Simulation summary

- SrMg2Bi2 (11-20) (P-3m1), 7.2 Å thick film: PBEsol average nearest-neighbor distance ⟨dNN⟩ 2.977 Å, z_max − z_min of the slab's atomic positions 5.181 Å, minimum nearest-neighbour distance 2.869 Å
- Zr2InC (P63/mmc), Mg incorporated on the In sublattice, -3% biaxial strain in the (0001) plane (indexed on the ordered cell), 25% Mg doping: WC electronic density of states near the Fermi level (within about 0.4 eV) 0.491 states/eV per atom
- silver subfluoride (Ag2F) (P-3m1), (10-10) surface, 10.2 Å film: PBE electronic density of states near the Fermi level (within about 0.2 eV) 0.100 states/eV per atom
- magnesium metavanadate (MgV2O6) (C2/m), (110) surface, 6.4 Å thick film: r2SCAN computed min. direct gap 3.051 eV
- ordered In0.5Ga0.5P0.5Sb0.5 (P3m1), N incorporated on the P sublattice (next to 1 Ga and 3 In), substituted fraction x = 1/8: PET-OMat-S+D3(BJ) (machine-learned potential) energy of substitution 0.99 eV
- Fe3Co2Al (110) (P4/mmm), 5.9 Å thick film: PBEsol electronic density of states near the Fermi level (within about 0.2 eV) 0.962 states/eV per atom, spin polarisation in the vicinity of the Fermi level -64.00 %, highest spin magnetic moment among all atomic sites 2.858 μ_B
- ordered In0.2Al0.8Sb (R3m): PBEsol harmonic average of the effective mass of holes over crystal directions 0.159 m_e
- ordered In0.75Al0.25P (11-20) (P3m1), 6.1 Å thick film: RPBE electron affinity (EA) 4.02 eV
- LiCuS (P63/mmc), (11-20) surface, 7.8 Å film: r2SCAN+D3(BJ) electron affinity (EA) 3.07 eV
- AgAuCd2Sb2 (R3m): PBE cell length a 4.722 Å, cell length c 23.13 Å, D_calc 8.624 g/cc, average nearest-neighbor distance ⟨dNN⟩ 2.888 Å, minimum nearest-neighbour distance 2.887 Å
- ZrNbSi2 (Pmc21), Sc incorporated on the Zr sublattice, 25% Sc doping: PBE electronic density of states near the Fermi level (within about 0.4 eV) 0.452 states/eV per atom
- ordered Sb2S1.5Te1.5 (C2/m), atomically thin sheet, 1-layer: PBE+D3(BJ) VBM depth below vacuum 5.20 eV